First-principles data

Calculations on an intermediate of the gas-phase oxidative addition Ir(EtCp)(CO) + SiH2Cl2 → IrH(SiHCl2)(EtCp)(CO) (S = 1, with both the original and the newly formed bonds) with ωB97X-D3(BJ) yield an entropy change from the isolated reactants at 298 K and 1 bar of -179.7 J/(mol K), a d(Ir–Cl) of the additional bond between the reactants of 3.05 Å, a Mayer bond order of the additional Ir–Cl bond between the two reactants of 0.16, a sum of Hirshfeld atomic charges Σq over the fragment from reactant 1 of 0.22 e and a spin density summed over the first reactant's atoms of 1.45.

Calculations on an O atom (bonded to 2 In and 1 Ga; 3.74 Å from the defect) at an O vacancy (charge +2; the missing O was bonded to 1 In and 2 Ga; nearest metals Ga at 2.1 Å, In at 2.1 Å, Ga at 2.6 Å, Ga at 3.0 Å and In at 3.5 Å) in amorphous In-Ga-Zn oxide (In:Ga:Zn = 1:4:1) with HSE06 on r2SCAN geometries (remark: such values missed their lab check; a learned potential made the glass) yield a ¹⁷O C_Q of 3.63 MHz.

With DD-RSH-CAM, we obtain for Nb incorporated on the Ca sublattice (NbCa) in cubic CaF2 a photoluminescence linewidth at 300 K for recombination of a valence-band hole with the defect in charge state +1 of 0.92 eV.

Calculations on the cyclic adsorbate CH(SiI3)CHCHCHCH on the Si termination of HfSi(210) (lattice constants a > c > b) with rev-vdW-DF2 (remark: this method missed its lab check on binding energies) yield a harmonic Gibbs free energy of adsorption at 10 Pa and 200 °C of -1.14 eV, a harmonic Gibbs free energy of adsorption at 10 Pa and 300 °C of -0.83 eV and a harmonic Gibbs free energy of adsorption at 10 Pa and 400 °C of -0.53 eV.

With HSE06 on r2SCAN geometries, we obtain for the F-43m phase of BP with Si-for-P substitution at 3.12% of the P positions (doping level 1.3×10²¹ cm⁻³) (neutral dopants in a periodic supercell, undoped r2SCAN lattice parameters, without SOC) (remark: not checked against measurements) an ε_v − ε_F of 0.341 eV and an energy difference between the conduction band edge and the Fermi level (E_c − E_F) of 2.170 eV.

With r2SCAN meta-GGA, we obtain for a Ga atom (bonded to 5 O; 3.28 Å from the defect) at an O vacancy with one H 2.8 Å away (charge -1; as H on metal; the missing O was bonded to 3 Ga; the metals nearest to the vacant site are Ga at 1.5 Å, Ga at 1.7 Å, Ga at 2.2 Å, Ga at 3.2 Å and Ga at 3.3 Å) in non-crystalline In-Ga oxide of metal composition In:Ga = 1:5 (remark: not checked against measurements; a learned potential made the glass; metals trap two of the electrons, and in HSE06 such forms are almost never as stable as charge +1; without the cell's charged background, about 0.2 eV higher per unit of positive charge; with the core hole its sign may differ) a Ga 1s binding energy shift without final-state effects, relative to the Ga average in the defect-free film of 0.16 eV and an initial-state ΔBE(Ga 1s) vs. the same atom without the defect of 0.23 eV.

With DD-PBE0 on HSE06 geometries, we obtain for a Sc–Ta defect pair (ScHf–TaHf) in HfZrO4 (Pc, #7) (polar orthorhombic phase, Hf and Zr in alternate (001) planes, charge +1, spin 1/2, about C1 symmetry, nucleus: Hf with 7 O at 2.04 to 2.25 Å, 2.25 Å from the atom with the most spin) (remark: the isotropic part lacks core polarization) a Hf-177 isotropic HFCC of -14.8 MHz and a dipolar ¹⁷⁷Hf hyperfine coupling constant T (A∥ = a_iso + 2T) of -0.58 MHz.

With HSE06 on r2SCAN geometries, we obtain for a Ga atom (bonded to 4 O at 1.80 to 1.88 Å) in amorphous 5:1:6 indium-gallium-zinc oxide (defect-free, melt-quenched sample 5) (remark: such values missed their lab check; a learned potential made the glass) a ⁷¹Ga quadrupole coupling constant (C_Q) of 14.3 MHz.

With r2SCAN meta-GGA, we obtain for C_O with added H near the a-HfO2/a-InGaZnO4 interface (0.9 Å into the a-InGaZnO4 from interface 1) (remark: one site in one model; includes a wider rearrangement of the stack; its depth differs with its charge; an unsure charge correction; not checked against measurements) a reaction energy of passivation with H2 as the atomic reservoir, E_F at midgap of amorphous InGaZnO4 (negative if exothermic) of -1.37 eV.

Calculations on the scission of the B–O bond in the borosilicate glass model cluster B(OH)F-OSi(OH)3 by aqueous H2PO4⁻ (3 added explicit waters, c(etchant) = 1 mol/L, along the associative path) with LC-ωPBE-D3(BJ)/SMD//B3LYP-D4 (remark: this method missed its lab check) yield a ΔG‡ at 25 °C (maximum rise in G from the reactants or any prior minimum) of 46.7 kJ mol⁻¹ and a log₁₀(k_TST/s⁻¹) per bond (25 °C, [etchant] = 1 M) of 4.6.

With r2SCAN+rVV10//rev-vdW-DF2, we obtain for H2 adsorbed on the CH3-precovered (8.8 nm⁻²), Al/Ir-terminated IrAl(110) surface (A = 1.02 nm²) (remark: the same calculation in rev-vdW-DF2 missed its lab check on clean surfaces; it may split as it lands) a change in E_ads with respect to the pristine surface (positive = less strongly bound) of -0.01 eV.

With one-shot HSE06 on r2SCAN+rVV10 orbitals and geometries, we obtain for the 7-cation-layer free-standing (100) slab of NaCl-type MgO (Fm-3m) (bare 3×3 supercell of 79 Å² with 1 Sr substituting for Mg, dopants at mid-film) (remark: not checked against measurements) a solution energy (taking up rock-salt SrO and giving off rock-salt MgO) of 2.877 eV per Sr.

Calculations on a Si–vacancy defect pair (SiY–VO) in cubic Y2O3 (charge +2, spin 1/2, on the Y site with 6 O at a mean 2.28 Å, about C1 symmetry, nucleus: O with 1 Si at 1.68 Å and 3 Y at 2.51 to 2.80 Å, 4.21 Å from the atom with the most spin) with PBEsol on HSE06 geometries yield an isotropic ¹⁷O HFCC of -13.5 MHz, an axial component of the ¹⁷O hyperfine tensor, (A∥ − A_iso)/2 of -1.37 MHz, an electric quadrupole interaction constant eQV_zz/h of O-17 of -3.78 MHz and a spin-up minus spin-down electron count in the atom's Voronoi cell of 0.028 electrons.

With r2SCAN+rVV10, we obtain for the reaction Ge-Se + CH3OH → Ge-OCH3 + H-Se of one molecule with one Ge-Se bond in glassy GeSe (at one 2.58 Å bond picked as typical, with the attacked Ge bonded to 2 Se and 1 Ge, and the leaving Se to 3 Ge at angles of 92° and 93° to the bond, at the transition state) (remark: a learned potential made the glass; other bonds change too) a wavenumber of the imaginary mode with the remaining glass immobilised of 283 cm-1, an interatomic distance from the attacked Ge center to the leaving-group Se of 3.20 Å, a d(Ge–O) between the attacked atom and the O from the molecule of 1.89 Å, a distance between the attacking molecule's oxygen and the transferring hydrogen of 1.48 Å and a distance between the leaving Se and the transferred H of 1.61 Å.

With HSE06 ΔSCF on r2SCAN+rVV10 geometries, we obtain for an N atom (in C4H12N2Si; bonded to 2 C and Si) of reacted SiH(NMe2)3 (split into C4H12N2Si (on Ga and O), H (on Ga) and C2H6N (on Ga)) on β-Ga2O3 (010) surface without adsorbates (areal coverage of 0.73 per square nanometer) (remark: its lab check passed, but had no case like this; the surface is metastable, as it has a lower form; other products may be lower) a BE(N 1s) relative to E_vac of the surface prior to adsorption (single-line experimental calibration) of 404.59 eV.

Calculations on As incorporated on the Mg sublattice (AsMg) in MgZn7Se8 (F-43m, #216) (chemically ordered alloy) with HSE06 hybrid DFT yield an upper limit of the stable charge-state range of 2 e and a minimum stable charge q_min of -1 e.

With r2SCAN molecular dynamics, we obtain for the recoil ejection of HfF4 from the surface of amorphous HfO2 with 6.7 OH per nm², then modified (OH replaced by F: 6.7 per nm²) (kick along the outward normal to the group HfF4 as a whole with ligands that it shared with its neighbours, which has 2 Hf-O and 3 F-Hf bonds to the surface and whose Hf lies 1.90 Å below the highest atom, 1.19 nm² cell at 0 K, one trajectory after a recoil of 11.78 eV) (remark: may be off, as the trajectory didn't conserve energy well; a learned potential made the glass) a maximum atomic displacement in the slab as the HfF4 clears the surface of 0.94 Å.

Calculations on a Fe–Be defect pair (Fe(Ga)–Be(i)) in hexagonal GaN (charge +1, spin 2, about Cs symmetry, nucleus: Ga with 4 N at 1.92 to 1.96 Å, 3.23 Å from the atom with the most spin) with DD-PBE0 on HSE06 geometries (remark: the isotropic part lacks core polarization) yield an isotropic hyperfine parameter a(⁶⁹Ga) of 13.4 MHz and an anisotropic part (A∥ − a_iso)/2 of the ⁶⁹Ga hyperfine interaction of 1.15 MHz.

Calculations on Fe incorporated on the Ti sublattice (FeTi) in TiAlN2 (I41/amd, #141) (chemically ordered alloy) with r2SCAN meta-GGA (remark: not checked against measurements) yield a heat of solution of iron (references: bulk Fe and bulk Ti) of 3.22 eV.

With RPBE on r2SCAN geometries, we obtain for an Hf atom dissolved interstitially in amorphous W36Si14N50 (relaxed from the largest voids, site-averaged) (remark: not checked against measurements; a learned potential made the glass; an estimate, as the glass settled further at some sites) a dissolution energy relative to bulk Hf of -2.08 eV.

With r2SCAN meta-GGA, we obtain for a Nb–Si defect pair (NbZr–SiZr) in m-ZrO2 (most stable configuration of each charge state) (remark: the supercell may bias an open shell's anisotropy; not checked against measurements) a lowest eigenvalue of the elastic dipole tensor in charge state 0 (positive for lattice expansion) of -22.3 eV, a second-largest principal component of the elastic dipole tensor for charge state 0 (positive if the defect expands the lattice) of 3.2 eV and a maximum eigenvalue of the elastic dipole tensor P_ij for q = 0 (positive = expansive) of 4.7 eV.

With rev-vdW-DF2, we obtain for SiH2I2 adsorbed on Co/Si-terminated CoSi(100) precovered with 3.4 CH2CHCH2 per nm² (1.17 nm² cell) (remark: this method missed its lab check on clean surfaces; the layer rearranges into a higher form than its reference, and a lower one may exist; it may split as it lands; an adsorbate has partly split; an adsorbed state may be short-lived) a change in E_ads with respect to the pristine surface (positive = less strongly bound) of 1.00 eV.

Calculations on tetragonal (P42/nmc) Hf0.5Zr0.5O2 with La on 3.12% of the cation sites and H on 1.56% of the anion sites (stress-free, one quasi-random Zr16Hf15LaO63H cell) with r2SCAN+rVV10 yield an ECN of O of 3.3, a mean bond distance of O to its bonded neighbours of 2.147 Å, an ECN of H of 2.8 and a mean bond distance of H to its bonded neighbours of 2.117 Å.

Calculations on TiI4* dissociation to TiI3* + I* on the (110) face of Al-terminated Al3Ti carrying 5.7 C2H5 per nm² (A = 1.4 nm²) with rev-vdW-DF2 (remark: this method missed its lab check on clean surfaces' barriers; the saddle has no imaginary mode on a rigid slab; the program warned about an electronic state; the layer rearranges into a higher form than its reference, and a lower one may exist; it binds differently on the clean surface) yield a difference in gas-referenced transition-state energy between the covered and clean surfaces (covered − clean) of 2.89 eV.